Calculated properties

## In6N2AsPSb2 [Cm]
PBEsol results
bulk modulus: 60 GPa

## Mg7BeC16 [Cm], short dopant–dopant distance
HSE06 results
shortest distance between the two Be atoms: 2.802 Å

## Sc4PdCu2Ga [R-3m]
r²SCAN results
volume: 17.7 Å³/atom

## clausthalite (lead(II) selenide), Rh dopant on a Pb site (Rh(Pb)), 1 of 16 replaced
PBEsol results
net spin moment of the cell: 0.997 μB
largest spin moment on one atom: 0.352 μB

## (11-20) HgSnSe surface [P3m1], 8.3 Å thick layer
TASK results
electron affinity: 2.83 eV

## NbFe [Pm-3m]
HSE06 results
computed band gap: 0.00 eV

## Pt5PdSe12 [C2/m], As dopant on a Se site (As(Se)) (site 4 of 4), 1 of 24 replaced
PET-OMat-S (machine-learned potential) results
remark: doubtful: it includes the strain energy of another functional's geometry
substitution energy: 0.51 eV

## HgZn3Te4 [P1], Sb dopant on a Te site (Sb(Te)) (site 4 of 4), 1 of 16 replaced
r²SCAN results
lattice constant a: 4.374 Å
lattice constant b: 7.621 Å
lattice constant c: 7.635 Å
mean distance from the doped site to its 4 nearest neighbours: 2.616 Å
change in volume per atom: -0.371 %

## Sc8As3PSe4 [R-3m], Cl dopant on a Se site (Cl(Se)) (site 1 of 2), 1 of 8 replaced
r²SCAN results
density of states within about 0.4 eV of the Fermi level: 0.424 states/eV per atom

## cobalt(II) telluride [P4/nmm], 2D slab, layer count 4
r²SCAN results
density of states within about 0.2 eV of the Fermi level: 0.890 states/eV per atom

## Na4Ag2PSb [Amm2], neutral Sb vacancy, 32-atom cell
HSE06 results
computed widest gap near the Fermi level: 0.829 eV
computed gap between filled and empty levels: 0.000 eV

## (001) CrPd2Au6 surface [C2/m], 6.1 Å thick layer
r²SCAN results
remark: not the ground state
work function: 5.11 eV

## (100) BeCdSe2 surface [Pmn21], 7.8 Å thick layer
PBEsol results
electron affinity: 3.78 eV

## Zr6TiBi2 [P31m], neutral Zr antisite on the Bi site (Zr(Bi)), calculated in a cell of 27 atoms
LDA results
density of states within about 0.4 eV of the Fermi level: 0.951 states/eV per atom

## magnesium hexafluorozirconate [Fm-3m], Hf dopant on a Zr site (Hf(Zr)), 1 of 4 replaced
evGW@r²SCAN results
computed widest gap near the Fermi level: 12.62 eV
computed gap between filled and empty levels: 12.62 eV

## Co2CrS4 [P-42m]
HSE06 results
remark: doubtful
largest spin moment on one atom: 2.281 μB